Computed values

CuBaTe2S4 in No. 121 / DFT (r2SCAN) / nearest neighbours (Cu–S) 2.32 Å / nearest neighbours (Te–S) 2.66 Å / nearest neighbours (Ba–S) 3.26 Å
AgPt6Ni in No. 123 / DFT (r2SCAN) / nearest neighbours (Ni–Pt) 2.70 Å / nearest neighbours (Pt–Pt) 2.70 Å / nearest neighbours (Pt–Ag) 2.77 Å
SnAu2BaTe4 in No. 23 / r2SCAN+rVV10 / nearest neighbours (Au–Te) 2.61 Å / nearest neighbours (Sn–Te) 2.78 Å / nearest neighbours (Ba–Te) 3.61 Å
PtN2S2 in No. 12 / r2SCAN+rVV10 / nearest neighbours (N–N) 1.09 Å / nearest neighbours (Pt–S) 2.39 Å